Q: What does DFT (PBEsol) give for Cr8C7P in C2?
A: The cell volume per atom is 8.3 Å³/atom.

Q: What does HSE06 hybrid DFT give for the (001) facet of monoclinic Sn2Sr5 in #15 (4.2-Å-thick slab) (remark: doubtful: this k-mesh is coarse for a metal)?
A: The EA is 2.02 eV.

Task: estimate the r2SCAN+D4 result for a neutral native Sb interstitial (Sb_i) in orthorhombic Ga6PSb5 in #25 (24-atom supercell, elemental reference states) (remark: doubtful).
Answer: energy of formation 3.55 eV

Task: estimate the SOGGA result for the (101) facet of tetragonal Cu4Pd5 in #139 (10.1-Å-thick slab) (remark: doubtful: it includes the strain energy of another functional's geometry).
Answer: surface energy per unit area 2.01 J m⁻²

Q: What does HSE06 hybrid DFT give for rhombohedral Al4GaAsSb4 in #160?
A: The theoretical energy gap is 0.41 eV.

Task: estimate the r2SCAN+D3(BJ) result for a two-dimensional structure of trigonal BiSF in #156 (2-layer-thick film).
Answer: theoretical energy gap 1.30 eV

Q: What does r2SCAN+D3(BJ) give for a neutral vacant Zn site (Va_Zn) (site 2 of 3) in rhombohedral ZnO in #160 (supercell of 24 atoms, under oxygen-rich conditions)?
A: The energy of formation is 2.86 eV.

Task: estimate the HSE06 hybrid DFT result for the (001) facet of cubic CoPSe in #198 (5.5-Å-thick slab).
Answer: theoretical direct band gap 0.641 eV

Task: estimate the PET-OMat-S (machine-learned potential) result for monoclinic Al2Ga5Zn4 in #12 (remark: without LO-TO splitting).
Answer: maximum zone-center phonon frequency (no LO-TO splitting) 250 cm-1

Task: estimate the HSE06+D3 result for a two-dimensional structure of hexagonal LaHBr2 in #194 (1L).
Answer: out-of-plane distance between the outermost atoms 3.887 Å and cell length a 4.097 Å

Task: estimate the PBEsol+DMFT result for neutral H at an interstitial site (H_i) in cubic InCuNi4 in #216 (24 atoms per supercell) (remark: not the ground state).
Answer: largest local d moment surviving at long times in the paramagnet 0.169 μB and max. instantaneous d moment 1.002 μB

Q: What does BEEF-vdW give for a neutral Ga vacancy (site 2 of 2) in In5Ga2AlN8 in P3m1 (48-atom cell, from the pure elements) (remark: doubtful: it includes the strain energy of another functional's geometry)?
A: The energy of formation is 6.41 eV.